Cs₃HoSb₂ in Ibam by r²SCAN+rVV10 shifted to the HSE06 gap -> na(589 nm) 3.12, nb(589 nm) 3.17, refractive index at 589 nm for light polarized along c 3.04
Tl₃TaSe₃S in R3m by r²SCAN+rVV10 shifted to the HSE06 gap -> refractive index for 589 nm light polarised normal to the c axis 3.03, refractive index at 589 nm for light polarized along c 3.04
Cs₂AgPu₃O₁₂ in R-3m by r²SCAN shifted to the HSE06 gap -> refractive index for 589 nm light polarised normal to the c axis 2.73, refractive index at 589 nm for light polarized along c 2.50
KLiTe in P4/nmm by r²SCAN+rVV10 shifted to the HSE06 gap -> refractive index for 589 nm light polarised normal to the c axis 2.22, refractive index at 589 nm for light polarized along c 2.23
KRh(SO₄)₂ in C2/m by r²SCAN shifted to the HSE06 gap -> real part of the refractive index at 589 nm with the electric field 42° off the a axis 1.76, n at 589 nm along the indicatrix axis 36° from the crystallographic c axis 1.80, nb(589 nm) 1.81
C₄H₁₀CaN₂O₅ in P-1 by r²SCAN+rVV10 shifted to the HSE06 gap -> real part of the refractive index at 589 nm with the electric field 51° off the b axis 1.57, index of refraction at 589 nm almost perpendicular to the ab-plane 1.62, real part of the refractive index at 589 nm with the electric field 33° off the a axis 1.68
Cm2SeF4 in R-3m by r²SCAN shifted to the HSE06 gap -> refractive index for 589 nm light polarised normal to the c axis 2.10, refractive index at 589 nm for light polarized along c 2.11
Li₂Ni₅O₁₀ in C2/m by r²SCAN+U shifted to the HSE06 gap -> index of refraction at 589 nm almost perpendicular to the ab-plane 2.36, real part of the refractive index at 589 nm with the electric field 7° off the a axis 3.00, nb(589 nm) 3.04
CdTe in Pbca by r²SCAN+rVV10 shifted to the HSE06 gap -> na(589 nm) 2.96, nb(589 nm) 3.08, refractive index at 589 nm for light polarized along c 3.09; vs expt.: CdTe (F-43m): refractive index 2.8 (single crystal); CdTe (zincblende, F-43m): refractive index 2.75 (at 1400 nm, 300 K)
Fr₂MgTe₂ in Ibam by r²SCAN+rVV10 shifted to the HSE06 gap -> na(589 nm) 2.22, nb(589 nm) 2.22, refractive index at 589 nm for light polarized along c 2.27
RbSrCdBr5 in C2/c by r²SCAN+rVV10 shifted to the HSE06 gap -> refractive index at 589 nm nearly normal to the bc plane 1.73, nb(589 nm) 1.75, n at 589 nm along the indicatrix axis 6° from the crystallographic c axis 1.76
MnH₂Cl₄ in C2/m by r²SCAN+U+rVV10 shifted to the HSE06 gap -> n at 589 nm along the indicatrix axis 30° from the crystallographic c axis 1.67, nb(589 nm) 1.71, real part of the refractive index at 589 nm with the electric field 25° off the a axis 1.88
Ba₂ZnSbN in P2₁/m by r²SCAN+rVV10 shifted to the HSE06 gap -> n at 589 nm along the indicatrix axis 18° from the crystallographic c axis 3.31, nb(589 nm) 3.95, real part of the refractive index at 589 nm with the electric field 37° off the a axis 3.99
TlCeAgS₃ in Cmcm by r²SCAN+rVV10 shifted to the HSE06 gap -> na(589 nm) 3.51, nb(589 nm) 3.30, refractive index at 589 nm for light polarized along c 3.53
Cs₂PbCl₂F₂ in I4/mmm by r²SCAN shifted to the HSE06 gap with spin–orbit coupling -> refractive index for 589 nm light polarised normal to the c axis 1.75, refractive index at 589 nm for light polarized along c 1.87
Cs₂TiCl₂F₄ in C2/m by r²SCAN+rVV10 shifted to the HSE06 gap -> n at 589 nm along the indicatrix axis 43° from the crystallographic c axis 1.63, nb(589 nm) 1.65, real part of the refractive index at 589 nm with the electric field 41° off the a axis 1.77
Bi6TcO12 in P-1 by r²SCAN shifted to the HSE06 gap -> real part of the refractive index at 589 nm with the electric field 32° off the a axis 2.60, n at 589 nm along the indicatrix axis 50° from the crystallographic c axis 2.96, n at 589 nm along the indicatrix axis 41° from the crystallographic c axis 3.01
AgMnF₄ in I4₁md by r²SCAN+U shifted to the HSE06 gap -> refractive index for 589 nm light polarised normal to the c axis 1.93, refractive index at 589 nm for light polarized along c 1.89
Dy₄Te₃S₄ in C2/m by r²SCAN+rVV10 shifted to the HSE06 gap -> nb(589 nm) 2.85, real part of the refractive index at 589 nm with the electric field 50° off the a axis 2.99, n at 589 nm along the indicatrix axis 37° from the crystallographic c axis 4.26
C₁₄H₁₂O₅S in P-1 by r²SCAN+rVV10 shifted to the HSE06 gap -> real part of the refractive index at 589 nm with the electric field 49° off the b axis 1.55, real part of the refractive index at 589 nm with the electric field 37° off the a axis 1.86, n at 589 nm along the indicatrix axis 12° from the crystallographic c axis 2.06
LaAcO₂Te in I4mm by r²SCAN shifted to the HSE06 gap -> refractive index for 589 nm light polarised normal to the c axis 2.62, refractive index at 589 nm for light polarized along c 2.44
Na₃Bi₂InS₆ in C2/m by r²SCAN shifted to the HSE06 gap -> n(589 nm, E ⊥ ab) 2.77, nb(589 nm) 3.07, na(589 nm) 3.07
K₂MoBrCl₆ in P1 by r²SCAN+U+rVV10 shifted to the HSE06 gap -> real part of the refractive index at 589 nm with the electric field 7° off the a axis 1.89, real part of the refractive index at 589 nm with the electric field 29° off the b axis 1.98, index of refraction at 589 nm almost perpendicular to the ab-plane 2.29
K₃Tl₃GeBr₈ in R-3m by r²SCAN+rVV10 shifted to the HSE06 gap -> refractive index for 589 nm light polarised normal to the c axis 1.97, refractive index at 589 nm for light polarized along c 2.01
Li2PbCdO4 in I-42m by r²SCAN shifted to the HSE06 gap -> refractive index for 589 nm light polarised normal to the c axis 2.52, refractive index at 589 nm for light polarized along c 2.61
K₃PbMg₂Cl₉ in P-3m1 by r²SCAN+rVV10 shifted to the HSE06 gap -> refractive index for 589 nm light polarised normal to the c axis 1.74, refractive index at 589 nm for light polarized along c 1.78
KPbB₅O₉ in P2₁/c by r²SCAN shifted to the HSE06 gap -> nb(589 nm) 1.68, n at 589 nm along the indicatrix axis 30° from the crystallographic c axis 1.69, real part of the refractive index at 589 nm with the electric field 34° off the a axis 1.71
Mg₆Sn₂Ge in P-3m1 by r²SCAN shifted to the HSE06 gap -> refractive index for 589 nm light polarised normal to the c axis 5.45, refractive index at 589 nm for light polarized along c 5.21
K₅FeO₄ in Pbca by r²SCAN+U shifted to the HSE06 gap -> na(589 nm) 1.75, nb(589 nm) 1.74, refractive index at 589 nm for light polarized along c 1.76
TlLaBr in P-3m1 by r²SCAN shifted to the HSE06 gap with spin–orbit coupling -> refractive index for 589 nm light polarised normal to the c axis 3.71, refractive index at 589 nm for light polarized along c 3.39
NaPb₂LaBr₈ in P2/m by r²SCAN+rVV10 shifted to the HSE06 gap -> n at 589 nm along the indicatrix axis 37° from the crystallographic c axis 2.06, real part of the refractive index at 589 nm with the electric field 37° off the a axis 2.08, nb(589 nm) 2.10
AgCuScF₆ in C2/c by r²SCAN shifted to the HSE06 gap -> n at 589 nm along the indicatrix axis 44° from the crystallographic c axis 1.51, nb(589 nm) 1.60, real part of the refractive index at 589 nm with the electric field 46° off the a axis 1.62